Computed values

crystal  system  theory  remark  isotropic part of the ¹¹⁵In hyperfine tensor [MHz]  ¹¹⁵In hyperfine coupling tensor principal component (smallest in magnitude) [MHz]  principal hyperfine parameter A<sub>ii</sub> of ¹¹⁵In (second largest in magnitude) [MHz]  ¹¹⁵In hyperfine coupling tensor principal component (largest in magnitude) [MHz]
amorphous InGaZnO4 of low density (5.53 g/cm³)  In atom (neighbours O at 2.10, 2.11 and 2.11 Å; nearest metal Zn at 2.74 Å; 2.06 Å from the defect) with the most spin in its sphere at an O vacancy holding one H (charge 0; as H on metal; the missing O was bonded to 2 In, 1 Ga and 1 Zn; nearest metals Zn at 1.6 Å, In at 2.1 Å, In at 2.7 Å, Ga at 3.2 Å and Zn at 3.5 Å)  LAK on r²SCAN geometries  not checked against measurements; a learned potential made the glass; the isotropic part lacks core polarization; this form is never the stable one in HSE06  5342  5234  5237  5553